DFT results

Within HISS, a carbon atom occupying an oxygen lattice site in α-Al2O3 (μ_tot(q = +5) = 1 μB, μ_tot(q = +4) = 0 μB, q = +4 in a metastable atomic configuration) (remark: it has rearranged away from the named sites; one charge is never the lowest (negative U); the same atoms are lower as another defect; an unsure charge correction; such values missed their lab check) is found to have a reorganization energy in charge state +5, from the optimized geometry of charge state +4 of 2.27 eV, a Huang–Rhys factor on the q = +5 potential energy surface, starting from the q = +4 structure of 42, an effective phonon frequency ħΩ for charge state +5 in the +5/+4 configuration coordinate diagram of 49 meV, a reorganization energy in charge state +4, from the optimized geometry of charge state +5 of 2.61 eV, a Huang–Rhys factor on the q = +4 potential energy surface, starting from the q = +5 structure of 39 and an effective phonon frequency ħΩ for charge state +4 in the +5/+4 configuration coordinate diagram of 62 meV.
A silver atom occupying a zinc lattice site paired with a missing oxygen atom in B4 ZnO (total spin moment of 0 μB in the +1 charge state and 1 μB in the 0 charge state) was studied in DD-r²SCAN (remark: one charge is never the lowest (negative U); from an extrapolated curve; such values missed their lab check), where its reorganization energy in charge state 0, from the optimized geometry of charge state +1 equals 1.21 eV and its Huang–Rhys factor on the q = 0 potential energy surface, starting from the q = +1 structure equals 63.
A molybdenum atom occupying a silicon lattice site in zinc-blende SiC (total spin moment of 0 μB in the +2 charge state and 1 μB in the +1 charge state) was studied in r2SCAN meta-GGA (remark: such values missed their lab check), where its reorganization energy in charge state +2, from the optimized geometry of charge state +1 equals 0.29 eV, its Huang–Rhys factor on the q = +2 potential energy surface, starting from the q = +1 structure equals 3.4, its effective phonon frequency ħΩ for charge state +2 in the +2/+1 configuration coordinate diagram equals 77 meV, its reorganization energy in charge state +1, from the optimized geometry of charge state +2 equals 0.30 eV, its Huang–Rhys factor on the q = +1 potential energy surface, starting from the q = +2 structure equals 3.5 and its effective phonon frequency ħΩ for charge state +1 in the +2/+1 configuration coordinate diagram equals 77 meV.
Within DD-r²SCAN, a tellurium substitutional paired with a tellurium substitutional in Si-I (total spin moment of 1 μB in the +1 charge state and 0 μB in the 0 charge state) (remark: depends on the cell's size; such values missed their lab check) is found to have a reorganization energy in charge state +1, from the optimized geometry of charge state 0 of 0.02 eV, a Huang–Rhys factor on the q = +1 potential energy surface, starting from the q = 0 structure of 1.3, an effective phonon frequency ħΩ for charge state +1 in the +1/0 configuration coordinate diagram of 12 meV, a reorganization energy in charge state 0, from the optimized geometry of charge state +1 of 0.01 eV, a Huang–Rhys factor on the q = 0 potential energy surface, starting from the q = +1 structure of 1.3 and an effective phonon frequency ħΩ for charge state 0 in the +1/0 configuration coordinate diagram of 11 meV.
Within r2SCAN meta-GGA, a phosphorus atom occupying a silicon lattice site paired with a missing silicon atom in low quartz (SiO2) (μ_tot(q = 0) = 1 μB, μ_tot(q = -1) = 0 μB, q = -1 in a metastable atomic configuration) (remark: such values missed their lab check) is found to have a reorganization energy in charge state 0, from the optimized geometry of charge state -1 of 1.19 eV and a reorganization energy in charge state -1, from the optimized geometry of charge state 0 of 3.52 eV.
A titanium atom occupying a silicon lattice site paired with a missing nitrogen atom in β-Si3N4 [P63/m] (N sublattice position coordinated by 3 Si atoms, mean separation 1.74 Å, total spin magnetization 0 μB (charge state -1), 1 μB (charge state -2), metastable state of the -1 defect) was studied in r2SCAN meta-GGA (remark: such values missed their lab check), where its reorganization energy in charge state -1, from the optimized geometry of charge state -2 equals 0.61 eV, its Huang–Rhys factor on the q = -1 potential energy surface, starting from the q = -2 structure equals 8.1, its effective phonon frequency ħΩ for charge state -1 in the -1/-2 configuration coordinate diagram equals 61 meV, its reorganization energy in charge state -2, from the optimized geometry of charge state -1 equals 0.59 eV, its Huang–Rhys factor on the q = -2 potential energy surface, starting from the q = -1 structure equals 8.1 and its effective phonon frequency ħΩ for charge state -2 in the -1/-2 configuration coordinate diagram equals 59 meV.
Within DD-r²SCAN, Zr on Hf's site next to Zr on Hf's site in monoclinic HfO2 [P21/c] (net spin 0 μB at charge 0 and 1 μB at charge -1) (remark: such values missed their lab check) is found to have a reorganization energy in charge state 0, from the optimized geometry of charge state -1 of 1.00 eV, a Huang–Rhys factor on the q = 0 potential energy surface, starting from the q = -1 structure of 23, an effective phonon frequency ħΩ for charge state 0 in the 0/-1 configuration coordinate diagram of 37 meV and an effective phonon frequency ħΩ for charge state -1 in the 0/-1 configuration coordinate diagram of 34 meV.
A nitrogen atom occupying an oxygen lattice site in monoclinic ZrO2 [P21/c] (O sublattice position coordinated by 3 Zr atoms, mean separation 2.09 Å, total spin magnetization 0 μB (charge state +3), 1 μB (charge state +2), metastable state of the +3 defect) was studied in r2SCAN meta-GGA (remark: one charge is never the lowest (negative U); a lower electronic state was found; such values missed their lab check), where its reorganization energy in charge state +3, from the optimized geometry of charge state +2 equals 0.84 eV, its Huang–Rhys factor on the q = +3 potential energy surface, starting from the q = +2 structure equals 20, its effective phonon frequency ħΩ for charge state +3 in the +3/+2 configuration coordinate diagram equals 34 meV, its reorganization energy in charge state +2, from the optimized geometry of charge state +3 equals 1.17 eV, its Huang–Rhys factor on the q = +2 potential energy surface, starting from the q = +3 structure equals 26 and its effective phonon frequency ħΩ for charge state +2 in the +3/+2 configuration coordinate diagram equals 39 meV.
Within DD-r²SCAN, F on O's site in HfZrO4 [Pc] (on the O site with 1 Hf + 2 Zr neighbours at a mean 2.11 Å, net spin 1 μB at charge 0 and 0 μB at charge -1) (remark: a lower electronic state was found; such values missed their lab check) is found to have a reorganization energy in charge state 0, from the optimized geometry of charge state -1 of 1.38 eV, a Huang–Rhys factor on the q = 0 potential energy surface, starting from the q = -1 structure of 49, an effective phonon frequency ħΩ for charge state 0 in the 0/-1 configuration coordinate diagram of 24 meV, a reorganization energy in charge state -1, from the optimized geometry of charge state 0 of 0.87 eV, a Huang–Rhys factor on the q = -1 potential energy surface, starting from the q = 0 structure of 26 and an effective phonon frequency ħΩ for charge state -1 in the 0/-1 configuration coordinate diagram of 26 meV.
Within r2SCAN meta-GGA, a fluorine interstitial paired with a fluorine interstitial in InGaZnO4 [P2/m] (no cation disorder, net spin moment 0 μB in charge state 0 and 1 μB in charge state -1, charge state 0 being a metastable configuration) (remark: it has rearranged away from the named sites; one charge is never the lowest (negative U); from an extrapolated curve; such values missed their lab check) is found to have a reorganization energy in charge state 0, from the optimized geometry of charge state -1 of 0.73 eV and a reorganization energy in charge state -1, from the optimized geometry of charge state 0 of 5.04 eV.
Within r2SCAN meta-GGA, interstitial O in wurtzite AlN [P63mc] (net spin 0 μB at charge 0 and 1 μB at charge -1) (remark: one charge is never the lowest (negative U); from an extrapolated curve; such values missed their lab check) is found to have a reorganization energy in charge state -1, from the optimized geometry of charge state 0 of 4.28 eV.
A copper atom occupying an yttrium lattice site in cubic Y2O3 [Ia-3] (Y site with O coordination number 6 and average bond distance 2.28 Å, supercell moment 1 μB for charge -1, 0 μB for charge -2) was studied in HSE06 hybrid DFT (remark: it has rearranged away from the named sites; such values missed their lab check), where its reorganization energy in charge state -1, from the optimized geometry of charge state -2 equals 1.59 eV, its Huang–Rhys factor on the q = -1 potential energy surface, starting from the q = -2 structure equals 54, its effective phonon frequency ħΩ for charge state -1 in the -1/-2 configuration coordinate diagram equals 26 meV, its reorganization energy in charge state -2, from the optimized geometry of charge state -1 equals 1.59 eV, its Huang–Rhys factor on the q = -2 potential energy surface, starting from the q = -1 structure equals 61 and its effective phonon frequency ħΩ for charge state -2 in the -1/-2 configuration coordinate diagram equals 23 meV.